Calculated properties

formula  system  method  remark  adsorption energy (negative if bound) [eV]
atomic O adsorbed on α-cristobalite SiO2(101) with 2.4 OSiMe3 and 2.4 OH per nm²  coverage 0.61 per nm²  CCSD(T)-corrected RPA+rSE//r2SCAN+rVV10  not checked against measurements; distant slab atoms move, so it may depend on the cell's size; one of several forms of this termination; at best metastable, as a reacted form is lower in r2SCAN+rVV10; a bond of the surface opens  -1.35